Computed values

Rh3Au (Pm-3m) / RPA@PBEsol (remark: doubtful: it includes the strain energy of another functional's geometry) / formation energy per atom: 0.2 eV/atom
ZrAuCuIn (F-43m) / HSE03 / lowest q = 0 optical phonon frequency ν_opt (minus sign if imaginary): 103.7 cm⁻¹